Calculated properties

Compound & Space group & Case & Theory & Remark & Result \\
\hline
CsNiCl3-type cesium cadmium tribromide & - & substitutional gold on the cadmium site, 1/6 substitution & GGA-PBEsol & - & M$_{tot}$ per cell 1 μ_B; largest on-site spin moment 0.351 μ_B \\
GeSiO$_4$ & C222$_1$ & neutral fluorine in an interstitial position, 24-site supercell & GGA-PBE & - & M$_{tot}$ per cell 1 μ_B; largest on-site spin moment 0.339 μ_B \\
zincblende indium mononitride & - & substitutional iron on the indium site, 1/16 substitution & AM05 & - & M$_{tot}$ per cell 4.926 μ_B; largest on-site spin moment 3.359 μ_B \\
KH2OBr3 & Pc & neutral Br vacancy (site 3 of 3), 28-atom cell & GGA-PBEsol & - & M$_{tot}$ per cell 1 μ_B; largest on-site spin moment 0.356 μ_B \\
gamma-trigermanium tetranitride & - & substitutional indium on the germanium site (4-fold site), 1/12 substitution & r²SCAN & - & M$_{tot}$ per cell 0.972 μ_B; largest on-site spin moment 0.109 μ_B \\
CsK$_5$Cl$_6$ & C2/m & substitutional tellurium on the chlorine site (next to 6 K), 8.33% Te-doped & mBJ & doubtful & M$_{tot}$ per cell 1 μ_B; largest on-site spin moment 0.487 μ_B \\
SnSSe & P-3m1 & substitutional tantalum on the tin site, 25% Ta-doped, at a (0001) biaxial strain of -0.8% (ordered structure's axes) & PBE+D3(BJ)-ATM & doubtful: the moment doesn't fit the electron count, so bands are partly filled on this k-mesh & M$_{tot}$ per cell 0.538 μ_B; largest on-site spin moment 0.290 μ_B \\
Ga$_4$TeSe$_2$S & P3m1 & neutral antisite gallium on the sulfur sublattice, 32-site supercell & LDA & doubtful & M$_{tot}$ per cell 0.496 μ_B; largest on-site spin moment 0.100 μ_B \\
Mg$_2$TiGeO$_6$ & R3 & neutral antisite titanium on the magnesium sublattice (site 2 of 2), 40-site supercell & BLYP & - & M$_{tot}$ per cell 2 μ_B; largest on-site spin moment 0.819 μ_B \\
YScAlN$_3$ & P3m1 & neutral missing yttrium atom, 24-site supercell & GGA-PBEsol & doubtful & M$_{tot}$ per cell 0.280 μ_B; largest on-site spin moment 0.027 μ_B \\
LuIn$_2$GaO$_6$ & R3 & neutral missing gallium atom, 40-site supercell & PBE+D4 & - & M$_{tot}$ per cell 2.999 μ_B; largest on-site spin moment 0.325 μ_B \\
BNT & R3 & neutral antisite bismuth on the titanium sublattice (6-fold site), 40-site supercell & r2SCAN+D3(BJ) & - & M$_{tot}$ per cell 1 μ_B; largest on-site spin moment 0.146 μ_B \\
greenockite (cadmium monosulfide) & - & substitutional antimony on the sulfur site, 1/18 substitution & PBE+D3(BJ) & doubtful & M$_{tot}$ per cell 1 μ_B \\
Ga$_2$AlAs$_3$ & P3m1 & neutral missing arsenic atom (next to 4 Ga), 24-site supercell & GGA-PBE & doubtful: the moment doesn't fit the electron count, so bands are partly filled on this k-mesh & M$_{tot}$ per cell 0.772 μ_B; largest on-site spin moment 0.066 μ_B \\
MgZn$_2$O$_3$ & P3m1 & substitutional nitrogen on the oxygen site (site 3 of 6), 16.7% N-doped & GGA-PBE & - & M$_{tot}$ per cell 0.952 μ_B \\
aluminum(III) oxide & R-3 & neutral missing aluminum atom (site 3 of 3), 40-site supercell & PBE+D4 & - & M$_{tot}$ per cell 3 μ_B; largest on-site spin moment 0.650 μ_B \\
MoSSe & P-6m2 & neutral Mo-on-Se antisite, 24-atom cell & PBEsol0 & doubtful & M$_{tot}$ per cell 2 μ_B; largest on-site spin moment 2.019 μ_B \\
RbLaTiO$_4$ & I4mm & substitutional phosphorus on the oxygen site (5-fold site), 1/20 substitution & vdW-DF & - & M$_{tot}$ per cell 1 μ_B; largest on-site spin moment 0.716 μ_B \\
diantimony triselenide & Pnma & neutral missing antimony atom (5-fold site), 40-site supercell & r2SCANh & doubtful: the moment doesn't fit the electron count, so bands are partly filled on this k-mesh & M$_{tot}$ per cell 2.499 μ_B; largest on-site spin moment 0.244 μ_B \\
SrTiO3 & P4/mmm & V substituting for Ti, under +1.5% of biaxial strain in the (001) plane, 25% V & GGA-PBEsol & - & M$_{tot}$ per cell 0.934 μ_B; largest on-site spin moment 0.523 μ_B \\
wurtzite boron monophosphide & - & neutral copper in an interstitial position, 36-site supercell & HSEsol & doubtful & M$_{tot}$ per cell 0.232 μ_B; largest on-site spin moment 0.011 μ_B \\
matlockite-type SrFCl & - & substitutional tellurium on the chlorine site, 1/8 substitution & GGA-PBEsol & - & M$_{tot}$ per cell 1 μ_B; largest on-site spin moment 0.324 μ_B \\
Sc$_4$Y$_2$O$_9$ & R3 & substitutional nitrogen on the oxygen site (site 3 of 5), 11.1% N-doped & r²SCAN & - & M$_{tot}$ per cell 1 μ_B; largest on-site spin moment 0.669 μ_B \\
GaAl3O6 & R3 & Si substituting for Al (site 3 of 3), 16.7% Si & GGA-PBEsol & doubtful & M$_{tot}$ per cell 0.439 μ_B; largest on-site spin moment 0.188 μ_B \\